crystal	space group	method	wavenumber of the lowest-lying optical phonon at the Brillouin zone centre (negative if imaginary) [cm^-1]
In₂GaPSb₂	P-4m2	r2SCAN	35.54